With r²SCAN, we obtain for cubic lanthanum titanium trioxide (space group Pm-3m) a DOS near E_F (about ±0.4 eV) of 0.452 states/eV per atom.

With r²SCAN, we obtain for Al substituting for Mg (Al_Mg) (site 2 of 2) in MgTe₃Zn₂ (space group Cm) (25% Al) an a of 16.27 angstrom, a lattice constant b of 4.454 angstrom, a cell length c of 10.40 angstrom, an average distance from the dopant site to its 4 nearest neighbors of 2.674 angstrom and a ΔV/V (per-atom volumes) of -0.443 %.

Calculations on B₃NP₂ (space group Imm2) with r²SCAN yield a calculated largest spacing between adjacent energy levels near the Fermi level of 0.903 eV and a calculated occupied-unoccupied gap of 0.903 eV.

With GGA-PBE, we obtain for a (0001) slab of α-quartz silicon(IV) oxide (space group P3₂21) (18.4 Å film) an E_vac − E_VBM of 8.4 eV. As measured, SiO2 (amorphous) has an ionisation energy of 9.4 eV.

Calculations on a freestanding sheet of MoS₃TeW with HSE yield a calculated largest spacing between adjacent energy levels near the Fermi level of 2.017 eV and a calculated occupied-unoccupied gap of 2.017 eV.

Calculations on F substituting for O (F_O) in soda niter (NaNO₃) (16.7% F) with r²SCAN yield an a of 5.144 angstrom, a cell length c of 16.54 angstrom, a mean dopant–nearest-neighbour distance of 2.122 angstrom and a ΔV/V (per-atom volumes) of 4.978 %.

With DFT-LDA, we obtain for a neutral Y-on-Ag antisite defect (Y_Ag) in AgCs₂F₆Y (space group Fm-3m) (40-atom cell) (remark: doubtful) a net spin magnetization integrated over the cell of 0.250 μB and a largest local magnetic moment (spin contribution) of 0.072 μB.

Calculations on a (10-10) slab of MoPRu (space group P-62m) (5.2 Å film) with GGA-PBE yield a specific surface energy of 2.5 J/m^2.

Calculations on Ga substituting for Ni (Ga_Ni) in FeNiPt₂ (space group P4/mmm) (1 in 8) with DFT-LDA (remark: not the ground state) yield a substitution energy of -0.8 eV.

With GGA-PBE, we obtain for Al₄AsP₃ (space group P-4m2) (under +1.5% of biaxial strain in the (001) plane) a calculated largest spacing between adjacent energy levels near the Fermi level of 1.423 eV and a calculated occupied-unoccupied gap of 1.423 eV.

Calculations on a neutral H interstitial in InGaAl4N6 (space group Cm) (36-atom cell) with GGA-PBEsol yield a maximum change in position of a host atom of 0.396 angstrom.

With MACE-MPA-0 (machine-learned potential), we obtain for Li₄N₂Sr (space group I4₁/amd) a bulk modulus of 50 GPa.

With PET-OMAD-S (machine-learned potential), we obtain for a (100) slab of Ga₂In₂K (space group I4/mmm) (6.9 Å film) a specific surface energy of 0.5 J/m^2.

With HSE, we obtain for a freestanding sheet of Hf₂S₃Se an E_vac − E_VBM of 6.6 eV.

Calculations on a (110) slab of rock-salt caesium chloride (7.3 Å film) with GGA-PBE yield an E_vac − E_CBM of 1.4 eV.

With r²SCAN, we obtain for sidorenkite (CMnNa₃O₇P) a calculated bandgap energy of 2.9 eV.

With DFT-LDA, we obtain for strontium disilicide (space group P4₁32) a calculated occupied-unoccupied gap of 0.057 eV.

With vdW-DF-C09, we obtain for a (10-10) slab of tantalum(III) nitride (space group P6₃/mmc) (10.0 Å film) a DOS near E_F (about ±0.2 eV) of 0.386 states/eV per atom.

Calculations on a neutral Ni-on-Al antisite in NiCuAl2 (space group P4/mmm) (32-atom cell) with GGA-PBE yield a DOS near E_F (about ±0.4 eV) of 0.324 states/eV per atom.

With WC, we obtain for a neutral Se vacancy (V_Se) (site 2 of 4) in Pb₆Se₇Sn (space group I4/mmm) (28-atom cell, from the pure elements) (remark: doubtful: it includes the strain energy of another functional's geometry) a formation energy E_f of 2.3 eV.

Calculations on the (001) surface of W3GeSi5 (space group C2) (19.9 Å film) with LAK yield a calculated bandgap energy of 0.0 eV.

With GGA-PBE, we obtain for the (100) surface of WFeCo2P2 (space group Pmn21) (3.6 Å film) (remark: doubtful: it includes the strain energy of another functional's geometry) a specific surface energy of 2.3 J/m^2.

With DFT-LDA, we obtain for orthorhombic germanium(II) selenide (remark: doubtful: it includes the strain energy of another functional's geometry) an E_form of -0.2 eV per atom. Experiment gives it a formation enthalpy of -50.3 kJ/mol (298.15 K).

With GGA-PBE, we obtain for a (001) slab of MoSi₄W (space group I4₁/amd) (3.9 Å film) (remark: doubtful: it includes the strain energy of another functional's geometry) a specific surface energy of 2.4 J/m^2.